DFT results

Q: What does ωB97M-V//ωB97X-D3(BJ) give for gaseous AlMe2(PH3) (name: dimethyl(phosphine)aluminium)?
A: The cation relaxation energy (E$_{relaxed}$ − E$_{neutral}$ geometry) is -0.79 eV and the energy change on structural relaxation of the anion after vertical electron attachment is -0.35 eV.

Q: What does ωB97M-V//ωB97X-D3(BJ) give for gaseous AuCl(PMe3) (name: chloro(trimethylphosphine)gold)?
A: The cation relaxation energy (E$_{relaxed}$ − E$_{neutral}$ geometry) is -0.23 eV.

Task: estimate the ωB97M-V//ωB97X-D3(BJ) result for gaseous SiCl2(SH) (name: dichloro(sulfanyl)silicon).
Answer: cation relaxation energy (E$_{relaxed}$ − E$_{neutral}$ geometry) -1.23 eV and energy change on structural relaxation of the anion after vertical electron attachment -0.98 eV

Q: What does ωB97M-V//ωB97X-D3(BJ) give for gaseous HfCl(OMe)3 (name: chlorotrimethoxohafnium)?
A: The cation relaxation energy (E$_{relaxed}$ − E$_{neutral}$ geometry) is -0.55 eV.